O_3≡Si• defect near the SiO2/Si(001) interface (model 2), 2.6 Å into the amorphous SiO2 from interface 1, total charge 0, reaction: Si-H + H2S → Si-SH + H2 | RPBE (remark: one path at one site in one model; not checked against measurements) | activation energy of the forward reaction: 2.61 eV | reverse barrier: 2.15 eV | reaction energy: 0.46 eV
amorphous GeO2, reaction Ge-O + NH3 → Ge-NH2 + H-O of one molecule with one Ge-O bond, mean over 3 typical bonds | rev-vdW-DF2 on r2SCAN+rVV10 geometries (remark: barely checked against measurements; a learned potential made the glass; probably about 0.2 eV too low, to judge by coupled cluster on molecules; at some sites the attacked bond doesn't fully break; a higher saddle may lie on the way; includes the molecule's move from another atom, where it may react more easily; at some sites a higher saddle may lie on the way) | ΔE‡ relative to the molecule's lowest minimum beside the bond: 1.83 eV
Et3Ga on the bare (111) face of Al, coverage 0.91 per nm², reacted: split into GaC4H10 (on Al) and C2H5 (on Al), 1 Ga-C bond opened | r2SCAN+rVV10 (remark: this method missed its lab check; other products may be lower) | reaction energy for chemisorption from the gas, with reaction at the surface (negative = exothermic): -0.96 eV
subsurface N interstitial in Rh(100), least strongly bound atom of the N adlayer (10.4 nm⁻², 6 per cell), lowest-energy site at a depth of up to 2.15 Å, other adatoms remaining on the surface | RPBE on rescaled rev-vdW-DF2 geometries (remark: the same calculation in rev-vdW-DF2 missed its lab check on pure metals; a whole plane shifted sideways, so it may depend on the slab's size; metastable, as a structure with one of the layer's atoms under the surface lies lower; reference state: metastable, as a structure with two adatoms bonded lies lower) | ΔE relative to on-surface N: 0.38 eV